{"formula": "F4̄3m BAs (100) with an I4/mmm WSi₂ (001) overlayer", "xc": "r²SCAN+rVV10", "shortest nearest-neighbor distance across the interface [Å]": 2.15}
{"formula": "P2₁/m V₂O₅ (001) with a R3̄m PtCoO₂ (0001) overlayer", "xc": "r²SCAN+rVV10", "remark": "this method failed a lab check: work of separation", "work per unit area to separate the interface into two free surfaces [J/m2]": 1.44}